DFT results

Q: What does PET-OMat-S (machine-learned potential) give for strontium copper antimonide (SrCuSb2) in #129?
A: The volume is 26.6 A^3/atom.

Task: estimate the HSE06 result for intermetallic W5Ta in #123.
Answer: electronic density of states near the Fermi level (within about 0.2 eV) 0.249 states/eV per atom

Q: What does PET-OMat-S (machine-learned potential) give for intermetallic CaCoNiSn2 in #119?
A: The elastic constant C44 is 3.30 GPa, the ν_H is 0.437, the longitudinal wave velocity of the polycrystalline aggregate is 3.503 km s⁻¹, the polycrystalline shear wave velocity is 1.171 km s⁻¹ and the Θ_D (elastic) is 144.6 K.

Q: What does WC give for NaClF in #139?
A: The volume is 16.9 A^3/atom.

Task: estimate the PBEsol result for V2WFe in Fm-3m.
Answer: ν_H 0.297, longitudinal wave velocity of the polycrystalline aggregate 6.124 km s⁻¹, polycrystalline shear wave velocity 3.289 km s⁻¹ and Θ_D (elastic) 467.7 K

Q: What does r²SCAN give for ordered Sc3As2Te0.5S0.5 in #12 (-1% strain applied along the [001] axis)?
A: The unit-cell edge length a is 6.752 Å, the cell length b is 11.72 Å, the cell length c is 6.660 Å, the ρ_calc is 4.868 g/cm^3, the mean NN distance is 2.671 Å and the minimum first-shell distance around As is 2.660 Å.

Q: What does PBEsol+D3(BJ) give for MgB4 in Pnma (+3.6% biaxial strain in the (001) plane)?
A: The computed energy band gap is 0.16 eV.

Task: estimate the HSE06 result for Hf2CS in #194 (constrained to the Hf2CSe lattice).
Answer: computed energy band gap 0.00 eV

Task: estimate the PBEsol result for chromium indium telluride (CrInTe4) in #10.
Answer: volume 27.3 A^3/atom

Q: What does r²SCAN give for MnPt6Zn in P4/mmm?
A: The electronic density of states near the Fermi level (within about 0.2 eV) is 0.712 states/eV per atom, the spin polarization ratio near the Fermi energy is 7.52 % and the largest local magnetic moment (spin contribution) is 4.018 μB.

Q: What does MACE-MPA-0 (machine-learned potential) give for Hg3STe2 in C2 (C2 order with 48% unlike pairs)?
A: The volume is 32.2 A^3/atom.

Task: estimate the vdW-DF3-opt2 result for strontium cadmium nitride (SrCd2N2) in #164.
Answer: bulk elastic modulus 94 GPa

Q: What does PBEsol give for Ag2InGaGeO6 in #5?
A: The onset of the high-absorption region (α ≥ 10/μm) is 3.504 eV, the 589 nm reflectivity is 15.59 %, the refractive index at 589 nm is 2.305, the Im(ñ) at 589 nm is 0.015, the refractive index at 193 nm is 1.709 and the Im(ñ) at 193 nm is 1.025.

Q: What does PET-OMat-S (machine-learned potential) give for Ti3NbCN3 in #38?
A: The volume is 10.1 A^3/atom.

Task: estimate the r²SCAN result for Mo2CrN in P63/mmc.
Answer: total magnetic moment per atom 0.60 μB/atom

Task: estimate the evGW0@PBEsol result for Na4HF3 in #221.
Answer: computed energy band gap 9.39 eV

Task: estimate the r²SCAN result for hafnium zirconium titanium oxide (HfZrTiO6) in #156.
Answer: ΔE_f -3.55 eV atom⁻¹

Q: What does rev-vdW-DF2 give for ScPo in #194 (remark: doubtful)?
A: The average Fermi velocity is 2.694 10⁵ m/s.

Q: What does HSE06 give for iron aluminum boride (FeAl2B2) in #127?
A: The total magnetic moment per atom is 0.25 μB/atom.

Q: What does HSE06 give for cesium lead iodide (CsPbI3) in #63 (biaxial ε_∥ = +0.8%, (001) plane)?
A: The computed energy band gap is 3.07 eV.

Q: What does r²SCAN give for titanium vanadium germanide (TiVGe) in #139 (shear strain of +6.75% between the [100] and [001] directions)?
A: The mean NN distance is 2.561 Å, the minimum first-shell distance around Ge is 2.554 Å and the d_max from Ge to its first coordination shell is 2.659 Å.

Task: estimate the PBEsol result for calcium copper iron germanide (CaCuFeGe2) in #119 (biaxial ε_∥ = +1.2%, (001) plane) (remark: not the ground state).
Answer: total magnetic moment per atom 0.43 μB/atom

Task: estimate the PBEsol result for intermetallic Hg3AlSn4 in #65 (constrained to the In3AlSn4 lattice) (remark: doubtful).
Answer: electronic density of states near the Fermi level (within about 0.2 eV) 0.468 states/eV per atom

Task: estimate the LDA result for intermetallic Ru7Rh2Ni in #156 (biaxial ε_∥ = -4.5%, (0001) plane).
Answer: electronic density of states near the Fermi level (within about 0.2 eV) 0.985 states/eV per atom

Task: estimate the vdW-DF2 result for Mg2Ta3O8 in C2/m (on the lattice of Mg2V3O8) (remark: doubtful: a missing or small moment may come from starting with too little spin, or none).
Answer: electronic density of states near the Fermi level (within about 0.4 eV) 0.257 states/eV per atom

Task: estimate the vdW-DF2 result for GeO2 in C2/m (+0.5% uniaxial strain along [001]).
Answer: computed energy band gap 3.40 eV
As measured, unstrained GeO2 (rutile, P42/mnm) has a band gap of 4.6 eV.

Q: What does PBEsol give for barium bismuth bromide (Ba2BiBr) in #166?
A: The G_Hill is 12.39 GPa, the Young's modulus (Voigt–Reuss–Hill average) is 31.25 GPa, the elastic constant C11 is 43.83 GPa, the elastic constant C12 is 15.63 GPa and the elastic constant C13 is 16.45 GPa.

Q: What does mTASK give for ordered Hg0.25Mg0.75S0.75Te0.25 in #160?
A: The electron effective mass is 0.60 m0.

Task: estimate the HSE06 result for intermetallic ZrNi2Al5 in #139.
Answer: ΔE_f -0.68 eV atom⁻¹

Q: What does r²SCAN give for LuGaH4F2 in #139 (remark: doubtful)?
A: The hole effective mass (harmonic mean over directions) is 0.498 m0.

Q: What does r²SCAN give for high-pressure orthorhombic FeP4?
A: The electron effective mass is 0.61 m0.

Task: estimate the SCAN+rVV10 result for TiC in Cmmm.
Answer: computed energy band gap 0.00 eV